LaTiSiO5 (C2/c, monoclinic) was studied in r2SCAN+U, where its magnetic moment equals 0.00 μ_B/atom.

PdZr6N4 (Cmcm, orthorhombic) was studied in DFT-r2SCAN, where its distance between the nearest zirconium and nitrogen atoms equals 2.21 Å and its distance between the nearest palladium and zirconium atoms equals 2.69 Å.

CrPd3 (I4/mmm, tetragonal) was studied in DFT-r2SCAN, where its Cr 3d electron count per atom (filled states) equals 4.8, its chromium 3d band centre (filled states only, Fermi level at zero) equals -1.79 eV, its Pd 4d electron count per atom (filled states) equals 9.3 and its palladium 4d band centre (filled states only, Fermi level at zero) equals -2.79 eV.

Within DFT-r2SCAN, TaVCo2 (P4/mmm) is found to have an absolute local spin moment on V including SOC of 0.68 μB, an absolute local spin moment on Co including SOC of 1.59 μB and a net μ_spin (SOC) of 3.86 μB per formula unit.

Cs2RbFe(CN)6 (P21/c) was studied in DFT-r2SCAN, where its mean Fe spin magnetic moment including the spin polarization it induces equals 1 μB.

Within DFT-r2SCAN, AgCuSbO4 (Imma, orthorhombic) is found to have an effective DOS N_v (T = 300 K) of 8.4e+20 cm⁻³, a VB1–VB2 splitting in the spin channel of the VBM of 0.00 eV and a ΔE to VB top of opposite spin of 0.00 eV.

Within DFT-r2SCAN, Hf3Mn8Al (P3m1) is found to have an average atomic basin volume of hafnium from Bader analysis of 15.3 Å³, an average atomic basin volume of manganese from Bader analysis of 15.3 Å³ and an average atomic basin volume of aluminum from Bader analysis of 14.6 Å³.

Within DFT-HSE06, NiSnO3 (nickel stannate) (R3c, rhombohedral) is found to have a largest absolute integrated magnetization in any Ni atomic sphere of 1.70 μB.

Within DFT-r2SCAN, YMgSi (P-62m, hexagonal) is found to have an average volume per atom of 21.6 Å³/atom.

12R-lead iodide was studied in r2SCAN shifted to the HSE06 gap with spin–orbit coupling, where its static refractive index n(0) equals 2.57, its electronic contribution to the dielectric constant equals 6.60, its n(589 nm) equals 2.99, its zero-frequency electronic birefringence Δn(0) equals 0.086, its birefringence (λ = 589 nm) equals 0.260 and its absorption threshold for vertical transitions at α = 1 μm⁻¹ equals 2.11 eV. In experiments on PbI2 (P-3m1), the refractive index is 2.7 and the electronic permittivity is 6.1 (in the basal plane, infrared reflectivity).

C4H8Cl3NO (Cc, monoclinic) was studied in r2SCAN+rVV10, where its distance between the nearest carbon and hydrogen atoms equals 1.09 Å, its distance between the nearest carbon and oxygen atoms equals 1.24 Å, its distance between the nearest carbon and nitrogen atoms equals 1.33 Å and its distance between the nearest carbon and chlorine atoms equals 1.77 Å.

thortveitite-type indium germanate (C2/m, monoclinic) was studied in r2SCAN with spin–orbit coupling, where its valence-band spin splitting equals 0.00 meV, its α (VB spin splitting) equals 0.00 eV Å, its conduction-band spin splitting equals 0.00 meV and its spin-splitting coefficient α_CB equals 0.00 eV Å.

Zr2ON2 (P1) was studied in DFT-r2SCAN, where its m*_DOS (electrons) equals 0.74 m_e, its 300 K effective density of conduction-band states N_C equals 1.6e+19 cm⁻³, its CB1–CB2 separation equals 0.63 eV, its hole effective mass equals 2.5 m_e, its valence-band density-of-states effective mass equals 4.7 m_e and its effective DOS N_v (T = 300 K) equals 2.5e+20 cm⁻³.

Ba2CuAuSb2 (P-6m2, hexagonal) was studied in r2SCAN+rVV10, where its D(E_F) equals 0.047 per eV per atom.

Y4CoIr (C2/c, monoclinic) was studied in DFT-r2SCAN, where its resistivity × MFP, worst axis equals 58.6 ×10⁻¹⁶ Ω m² and its current spin polarization equals -38 %.

Within r2SCAN with spin–orbit coupling, Mg2InVN4 (Pmn21, orthorhombic) is found to have a valence-band spin splitting of 0.00 meV and a conduction-band spin splitting of 3 meV.